First-principles data

At the r²SCAN+rVV10 level, Ca6TeSe5 in C2/m shows a vibrational free energy at 50 K of 27 meV per atom, a vibrational free energy at 100 K of 23 meV per atom, a vibrational free energy at 200 K of 3 meV per atom, a vibrational free energy at 298 K of -29 meV per atom, a vibrational free energy at 600 K of -169 meV per atom and a vibrational free energy at 1000 K of -415 meV per atom. At the r2SCAN meta-GGA level, ZrS₂ (zirconium sulfide) in P2₁/m (for T = 300 K) shows a single-grain lattice thermal conductivity κl (a axis, 100 nm grain) of 3.9 W/mK, a κL ∥ b (within one 100 nm grain) of 6.6 W/mK and a κL along c in a single 100 nm grain of 6.9 W/mK.